Computed values

At the r2SCAN on r2SCAN+rVV10 geometries level, 2H-MoTe2 (P63/mmc) with 12.5% of the Mo atoms replaced by Nb (1.6×10²¹ cm⁻³) (layered bulk, ordered array of neutral dopants, undoped r2SCAN+rVV10 cell) (remark: not checked against measurements) shows a SOC-induced change in E_VBM − E_F (undoped host, rigid-band approximation, same hole concentration) of -0.008 eV.
At the r2SCAN level, heavily Ga-doped Si3Ge (P-4m2) with 6.25% substitution on the Ge sublattice (7.5×10²⁰ cm⁻³) (ordered alloy, periodically repeated neutral dopants, lattice constants fixed at the undoped r2SCAN values) (remark: not checked against measurements) shows a SOC-induced change in E_VBM − E_F (undoped host, rigid-band approximation, same hole concentration) of 0.036 eV.
At the r2SCAN level, selenium-doped GaAs (F-43m) with a dopant concentration of 6.9×10²⁰ atoms/cm³ (3.12% of the arsenic replaced) (periodic dopants in charge state q = 0, undoped lattice parameters from r2SCAN) (remark: not checked against measurements) shows a SOC-induced change in E_F − E_CBM (undoped host, rigid-band approximation, same electron concentration) of -0.001 eV.
At the r2SCAN level, phosphorus-doped SiGe (F-43m) with a dopant concentration of 8.7×10²⁰ atoms/cm³ (3.7% of the silicon replaced) (ordered alloy, periodically repeated neutral dopants, lattice constants fixed at the undoped r2SCAN values) (remark: not checked against measurements) shows a SOC-induced change in E_F − E_CBM (undoped host, rigid-band approximation, same electron concentration) of 0.000 eV.
At the r2SCAN level, diamond-structure Si (Fd-3m) in which Al replaces 1.56% of the atoms (N_Al = 7.7×10²⁰ cm⁻³) (periodic dopants in charge state q = 0, undoped lattice parameters from r2SCAN) (remark: not checked against measurements) shows a SOC-induced change in E_VBM − E_F (undoped host, rigid-band approximation, same hole concentration) of 0.015 eV.
At the r2SCAN level, ZnO (space group P63mc) doped with 1.2×10²¹ cm⁻³ Mo (2.78% of the Zn sublattice) (neutral dopants in a periodic supercell, lattice constants fixed at the undoped r2SCAN values, 3m site symmetry) (remark: not checked against measurements) shows a SOC-induced change in E_F − E_CBM (undoped host, rigid-band approximation, same electron concentration) of 0.000 eV.
At the r2SCAN level, heavily tin-doped InP (F-43m, 1.2×10²¹ dopant atoms/cm³ on 6.25% of the indium sites) (neutral dopants in a periodic supercell, undoped r2SCAN+rVV10 lattice parameters) (remark: not checked against measurements) shows a SOC-induced change in E_F − E_CBM (undoped host, rigid-band approximation, same electron concentration) of -0.002 eV.
At the r2SCAN level, the 3C polytype of SiC (F-43m) in which gallium substitutes for 1.56% of the silicon atoms (7.6×10²⁰ dopants per cm³) (periodic dopants in charge state q = 0, undoped lattice parameters from r2SCAN) (remark: not checked against measurements) shows a SOC-induced change in E_VBM − E_F (undoped host, rigid-band approximation, same hole concentration) of 0.005 eV.
According to r2SCAN, InAs (F-43m) with Be on 3.7% of the In sites (6.6×10²⁰ cm⁻³) (periodic array of neutral dopants, at the undoped r2SCAN+rVV10 lattice) (remark: not checked against measurements) has a SOC-induced change in E_VBM − E_F (undoped host, rigid-band approximation, same hole concentration) of 0.097 eV.
At the r2SCAN level, diamond-structure Si (Fd-3m) in which Bi replaces 1.85% of the atoms (N_Bi = 9.2×10²⁰ cm⁻³) (periodic dopants in charge state q = 0, undoped lattice parameters from r2SCAN) (remark: not checked against measurements) shows a SOC-induced change in E_F − E_CBM (undoped host, rigid-band approximation, same electron concentration) of 0.000 eV.
According to r2SCAN, gallium-doped SiGe (F-43m) with a dopant concentration of 2.2×10²⁰ atoms/cm³ (0.926% of the germanium replaced) (ordered alloy, periodically repeated neutral dopants, lattice constants fixed at the undoped r2SCAN values) (remark: not checked against measurements) has a SOC-induced change in E_VBM − E_F (undoped host, rigid-band approximation, same hole concentration) of 0.051 eV.
At the r2SCAN level, silicon-doped InP (F-43m) with a dopant concentration of 6.1×10²⁰ atoms/cm³ (3.12% of the phosphorus replaced) (neutral dopants in a periodic supercell, undoped r2SCAN+rVV10 lattice parameters) (remark: not checked against measurements) shows a SOC-induced change in E_VBM − E_F (undoped host, rigid-band approximation, same hole concentration) of 0.028 eV.